[PET-OMat-S (machine-learned potential)] HfFe₄Ni in F4̄3m, no. 216: formation energy referenced to the F4̄3m phases of HfFe₅ and HfNi₅ = 44.79 meV per atom, Poisson's ratio (Hill) = 0.281, polycrystalline P-wave velocity = 4.987 km/s, polycrystalline transverse sound velocity = 2.753 km/s, elastic Debye temperature θD = 391.6 K
[r²SCAN] Li2SrAsH in Cmcm: reciprocal of the direction-averaged inverse hole effective mass = 0.404 m_e, polycrystalline shear modulus in the Voigt-Reuss-Hill approximation = 30.46 GPa, Young's modulus (Voigt–Reuss–Hill average) = 72.59 GPa, Poisson's ratio (Hill) = 0.192, polycrystalline P-wave velocity = 4.842 km/s, polycrystalline transverse sound velocity = 2.991 km/s
[HSE] RbAuO in I4/mmm, no. 139: calculated E_gap = 2.7 eV
[SOGGA] ZrTe2 in P63mc, sheet, 3 layers (remark: doubtful: the result may have an error that comes from the set-up or the analysis): workfunction = 4.9 eV
[DFT-LDA] (1 1 0) WMoAl₂ surface in P4mm, no. 99, 4.6 Å thick: workfunction = 4.7 eV
[SCAN+rVV10] vanadium(IV) selenide in P6̄m2, no. 187: magnetic moment per atom = 0.3 μB per atom
[rVV10] Pt₂NiCu₅ in Pbam, no. 55: near-Fermi-level density of states (DOS, window half-width ≈ 0.4 eV) = 0.780 states/eV per atom
[GGA-PBEsol] TiWCr2N2 in P4mm: volume per atom = 10 Å³/atom
[GGA-PBEsol] wurtzite magnesium selenide, C replacing Se, substituted fraction x = 1/24: M_tot per cell = 2 Bohr magnetons
[HSEsol] Li3YAs2 in P-3m1, (11-20) surface, 12.6 Å film: conduction band minimum below the vacuum level = 3.0 eV
[r²SCAN] TaRhCoZn in F4̄3m, no. 216, neutral missing Zn atom, supercell size: 32 atoms, reference: pure elements: formation energy E_f = 2.5 eV
[GGA-PBEsol] (1 1 0) WPd₄Au surface in Pmmm, no. 47, 9.1 Å thick: workfunction = 5.2 eV
[WC] Ca₂Ru₂BC in P4mm, no. 99: near-Fermi-level density of states (DOS, window half-width ≈ 0.4 eV) = 0.659 states/eV per atom
[HSE] (101̄0) Mg₃La₃Pd₂In surface in P6̄2m, no. 189, 6.5 Å thick: calculated E_gap = 0.0 eV
[TPSS] (0 1 0) Al₃PAs₂ surface in Cmc2₁, no. 36, 10.3 Å thick: conduction band minimum below the vacuum level = 3.8 eV
[r2SCAN+rVV10] MoTlOI₄ in C2, no. 5 (remark: not the ground state): reciprocal of the direction-averaged inverse hole effective mass = 0.664 m_e, maximum local spin moment = 0.472 Bohr magnetons